Calculated properties

Within rev-vdW-DF2, CH3CNCH* on Co/Si-terminated CoSi2(110) is found to have a shortest adsorbate-to-substrate C–Si bond distance of 1.88 Å, a shortest adsorbate-to-substrate C–Co bond distance of 2.06 Å, a shortest adsorbate-to-substrate N–Co bond distance of 2.09 Å, a d(C–H) in the adsorbate of 1.10 Å, a d(C–N) in the adsorbate of 1.36 Å and a C–C bond length in the adsorbate of 1.50 Å.